DFT results

## triclinic GaAsSSe3 in P1, no. 1
PBEsol results
remark: doubtful
total (electronic + ionic) dielectric constant: 17.9

## trigonal rubidium silver lead fluoride RbAgPbF6 in P312, no. 149, using the CsAgPbF6 cell parameters
PBEsol results
remark: doubtful
total (electronic + ionic) dielectric constant: 6.9

## tetragonal BeAg2SiS4 in I-4, no. 82
PBEsol results
total (electronic + ionic) dielectric constant: 9.1

## monoclinic CaCdH2O2F2 in Pm, no. 6
PBEsol results
total (electronic + ionic) dielectric constant: 7.8

## tetragonal ordered In0.4Al0.6P0.2As0.8 in I-4m2, no. 119, under 2 GPa
PBEsol results
remark: doubtful
total (electronic + ionic) dielectric constant: 12.9

## tetragonal strontium cadmium molybdenum oxide Sr2CdMoO6 in I4/m, no. 87
PBEsol results
total (electronic + ionic) dielectric constant: 44.5

## monoclinic InMoO4F in C2/m, no. 12, under 6 GPa
PBEsol results
total (electronic + ionic) dielectric constant: 7.8

## Ag2SI4 in I4/m
PBEsol results
total (electronic + ionic) dielectric constant: 15.3

## tetragonal potassium gold carbide KAuC2 in P4/mmm, no. 123
PBEsol results
total (electronic + ionic) dielectric constant: 8.1

## orthorhombic Ga2SeTe2 in Imm2, no. 44, +3% (001) biaxial strain, out-of-plane dimension fixed
r2SCAN results
total (electronic + ionic) dielectric constant: 11.5

## tetragonal magnesium copper gallium selenide Mg2CuGaSe4 in I-42m, no. 121
PBEsol results
remark: doubtful
total (electronic + ionic) dielectric constant: 9.7

## rhombohedral sodium lead cadmium chloride Na2PbCdCl6 in R3, no. 146, +1.5% uniaxial deformation along [1-100], cell otherwise fixed
PBEsol results
total (electronic + ionic) dielectric constant: 10.8